First-principles data

crystal, symmetry, system, functional, contrast of the reflectance between polarisations at 532 nm [points]
CaN4, Pnma, "wavelength: 532, thickness: 10", PBEsol, 11